Simulation summary

Q: What does r2SCAN shifted to the HSE06 gap give for Na2PdO2 (Cmc21)?
A: The onset of direct absorption at 1 per μm is 3.89 eV, the theoretical onset above band gap is 0.51 eV, the onset of direct absorption at 10 per μm is 3.96 eV, the direct absorption at 589 nm is 0.00 per μm and the efficiency of an ideal solar cell 0.5 μm thick by direct absorption is 0.1 %.

Task: estimate the r2SCAN shifted to the HSE06 gap result for KPuF6 (P-31c).
Answer: onset of direct absorption at 1 per μm 6.28 eV, theoretical onset above band gap 2.44 eV, onset of direct absorption at 10 per μm 6.42 eV, direct absorption at 589 nm 0.00 per μm and efficiency of an ideal solar cell 0.5 μm thick by direct absorption 0.0 %